Computed values

(001) silicon with Hf0.5Zr0.5O2 over an interlayer of SiO2, O atom (bonded to 3 Zr at 2.04 to 2.48 Å; 2.4 Å from the defect's centre; 3.7 Å into the amorphous Hf0.5Zr0.5O2 from the SiO2/Hf0.5Zr0.5O2 interface nearest the channel's lower face) at an O vacancy (charge 0; 2.8 Å into the amorphous Hf0.5Zr0.5O2 from the SiO2/Hf0.5Zr0.5O2 interface nearest the channel's lower face) in a stack; HSE06 ΔSCF (remark: atoms' shifts narrowly missed their lab check; one small model of the interface); O 1s CLS vs. the same atom with the defect absent: -0.06 eV